Compound; Space group; System; Theory; Remark; Result
As2 Ca1 Mn2; P-3m1; phosphorus substituting for arsenic (PAs), 1 out of 12; r2SCAN+rVV10; -; "net μ_spin per cell 0.000 Bohr magnetons; maximum spin magnetic moment on a single atom 4.152 Bohr magnetons"
Ga5AlAs2Sb4; Pmm2; neutral As-on-Ga antisite (site 1 of 5), 24-atom cell; r2SCAN; -; "net μ_spin per cell 0.000 Bohr magnetons; maximum spin magnetic moment on a single atom 0.000 Bohr magnetons"
InAl2BAs4; R3m; neutral As-on-Al antisite (site 2 of 2), 32-atom cell; MS-B86bl; doubtful; "net μ_spin per cell 0.222 Bohr magnetons; maximum spin magnetic moment on a single atom 0.032 Bohr magnetons"
wurtzite-derived beryllium silicon nitride; -; gallium substituting for beryllium (GaBe), 1 out of 8; PBEsol; -; "net μ_spin per cell 1 Bohr magnetons; maximum spin magnetic moment on a single atom 0.069 Bohr magnetons"
titanite-type CaGe2O5; C2/c; magnesium substituting for germanium (MgGe) (4-fold site), 25% Mg doping; AK13; -; "net μ_spin per cell 2 Bohr magnetons; maximum spin magnetic moment on a single atom 0.537 Bohr magnetons"
bixbyite yttria; -; barium substituting for yttrium (BaY) (site 1 of 2), 1 out of 16; PBEsol; -; "net μ_spin per cell 1 Bohr magnetons; maximum spin magnetic moment on a single atom 0.079 Bohr magnetons"
Ag1 Ca2 F8 La1; I4/mmm; neutral silver on the calcium site (AgCa), cell size N_atoms = 24; r2SCAN; -; "net μ_spin per cell 1 Bohr magnetons; maximum spin magnetic moment on a single atom 0.272 Bohr magnetons"
Cd1 Mg2 O3; Cc; neutral vacancy on the magnesium sublattice (VMg) (site 2 of 2), cell size N_atoms = 36; PBEsol; -; "net μ_spin per cell 2 Bohr magnetons; maximum spin magnetic moment on a single atom 0.370 Bohr magnetons"
RbLiTe; P4/nmm; Ba substituting for Rb, 1 in 16; HISS; doubtful; net μ_spin per cell 1 Bohr magnetons
Ba6 Ni5 O15; R32; lutetium substituting for barium (LuBa) (8-fold site), 1 out of 6; PBEsol; -; "net μ_spin per cell 5.001 Bohr magnetons; maximum spin magnetic moment on a single atom 1.686 Bohr magnetons"
Sr3IrO6; P21/c; K substituting for Sr (8-fold site), 1 in 12; MS1; not the ground state; "net μ_spin per cell 11 Bohr magnetons; maximum spin magnetic moment on a single atom 1.526 Bohr magnetons"
ordered Rb0.8K0.2I; Immm; neutral vacancy on the iodine sublattice (VI) (site 1 of 3), cell size N_atoms = 30; PBEsol; doubtful: the moment doesn't fit the electron count, so bands are partly filled on this k-mesh; "net μ_spin per cell 0.793 Bohr magnetons; maximum spin magnetic moment on a single atom 0.021 Bohr magnetons"
MgZn5S3Te3; P3m1; neutral Zn vacancy (site 1 of 5), 36-atom cell; PBEsol; doubtful; "net μ_spin per cell 0.251 Bohr magnetons; maximum spin magnetic moment on a single atom 0.045 Bohr magnetons"
H1 I1 O1 Sr1; C2/m; lanthanum substituting for strontium (LaSr), 1 out of 8; PBEsol; doubtful: the moment doesn't fit the electron count, so bands are partly filled on this k-mesh; "net μ_spin per cell 0.889 Bohr magnetons; maximum spin magnetic moment on a single atom 0.212 Bohr magnetons"
Ag2 Cd1 S4 Si1; Pmn2_1; vanadium substituting for cadmium, 1 out of 4; r2SCAN; -; "net μ_spin per cell 3 Bohr magnetons; maximum spin magnetic moment on a single atom 2.470 Bohr magnetons"
GeSb2Te4; R3m; W substituting for Sb (site 2 of 2), 1 in 8; TASK; -; "net μ_spin per cell 3 Bohr magnetons; maximum spin magnetic moment on a single atom 2.079 Bohr magnetons"
tantala; Cmmm; magnesium substituting for tantalum (MgTa), 1 out of 8; PBEsol; doubtful: the moment doesn't fit the electron count, so bands are partly filled on this k-mesh; "net μ_spin per cell 1.885 Bohr magnetons; maximum spin magnetic moment on a single atom 0.922 Bohr magnetons"
cubic antiperovskite Sr3NBi; -; silicon substituting for nitrogen (SiN), 1 out of 7; PBEsol+D3; doubtful; "net μ_spin per cell 0.134 Bohr magnetons; maximum spin magnetic moment on a single atom 0.050 Bohr magnetons"
Al1 In2 N3; Cm; neutral vacancy on the nitrogen sublattice (VN) (site 6 of 6), cell size N_atoms = 36; r2SCAN; doubtful; "net μ_spin per cell 0.331 Bohr magnetons; maximum spin magnetic moment on a single atom 0.020 Bohr magnetons"
Hf1 S2 Se2 Zr1; P3m1; antimony substituting for selenium (SbSe) (site 4 of 4), 1 out of 16; r2SCAN+D3(BJ)-ATM; doubtful: the moment doesn't fit the electron count, so bands are partly filled on this k-mesh; "net μ_spin per cell 0.556 Bohr magnetons; maximum spin magnetic moment on a single atom 0.199 Bohr magnetons"
double perovskite Ca2NiWO6; -; platinum substituting for nickel (PtNi), 1 out of 4; optPBE-vdW; -; "net μ_spin per cell 5.999 Bohr magnetons; maximum spin magnetic moment on a single atom 1.552 Bohr magnetons"
MgZrNb2O8; P2; neutral Nb vacancy (site 2 of 2), 48-atom cell; r2SCAN+D3(BJ); -; "net μ_spin per cell 5 Bohr magnetons; maximum spin magnetic moment on a single atom 1.251 Bohr magnetons"
molybdenum tetrabromide; C2/m; selenium substituting for bromine (SeBr) (site 1 of 3), 1 out of 24; r2SCAN+rVV10; -; "net μ_spin per cell 5 Bohr magnetons; maximum spin magnetic moment on a single atom 0.814 Bohr magnetons"
Mo2 S1 Se1 Te2; P1; phosphorus substituting for selenium (PSe), 1 out of 6; r2SCANh; doubtful: the k-mesh, or the interpolation on it, may be too coarse; "net μ_spin per cell 0.000 Bohr magnetons; maximum spin magnetic moment on a single atom 0.000 Bohr magnetons"